Calculated properties

compound  system  method  remark  stable charge with the Fermi level at the VBM of β-Ga2O3 [e]  stable charge with the Fermi level at the CBM of β-Ga2O3 [e]
an O vacancy near the interface of amorphous SiO2 on β-Ga2O3(-201)  3.7 Å into the β-Ga2O3 from interface 1, at a site bonded to 3 Ga  r²SCAN  one site in one model; shallow levels aren't counted; a nearby site is lower; a lower state of another sort isn't counted  2  0.00
N on O's site near the interface of amorphous Al2O3 on β-Ga2O3(-201)  3.3 Å inside β-phase Ga2O3 from interface #1  HSE  one site in one model; shallow levels aren't counted; includes a wider rearrangement of the stack; a more oxidized form may be more stable; a charge that is stable in HSE06 wasn't tried in r2SCAN  5  -1